Computed values

r²SCAN+D3(BJ) run on rhombohedral ScO (10-10) [R-3m], thickness t = 9.5 Å finished: work function Φ = 3.2 eV
r2SCAN run on Cu3Au-type Pd3Mn finished: electronic DOS in a window of about ±0.4 eV centered on the Fermi energy = 0.720 states/eV per atom, spin polarization around the Fermi energy = -25.68 %, maximum local spin moment = 4.273 Bohr magnetons; vs measured: Pd3Mn (long-period Cu3Au-type superlattice, I4/mmm): ordered moment = 4.1 μB (powder, for Mn, neutron diffraction)
r2SCAN run on orthorhombic InCu6Si [Pmm2], V_Cu⁰ center (site 3 of 4), cell size N_atoms = 32 finished: electronic DOS in a window of about ±0.4 eV centered on the Fermi energy = 0.294 states/eV per atom
r2SCAN run on monoclinic Ga3IrSc3 [C2/m], Hg_Ga center (next to 1 Ga and 3 Ir), 1 out of 18 finished: substitution energy = 1.3 eV
r2SCAN run on RbNaPb2As2 [Cm] finished: modulus of rigidity (Hill average) = 13.70 GPa, Hill-averaged Young's modulus = 34.51 GPa, Poisson's ratio from the Hill-averaged bulk and shear moduli = 0.259, polycrystalline longitudinal elastic wave velocity v_l = 2.692 km s⁻¹, polycrystalline transverse sound velocity = 1.536 km s⁻¹, Debye temperature Θ_D from the average sound velocity = 160.0 K
PBEsol run on NbWCo6 [P-6m2], Fe substituting for Co (site 1 of 2), 1 in 18 finished: substitution energy = 0.2 eV
r2SCAN run on monoclinic Ge2Si3C3 [Pm], B_Ge center (site 2 of 2), 1 out of 8 (remark: doubtful) finished: substitution energy = -0.7 eV
MS-PBEl run on tetragonal Mg5Sr [P4/mmm] finished: electronic DOS in a window of about ±0.4 eV centered on the Fermi energy = 0.491 states/eV per atom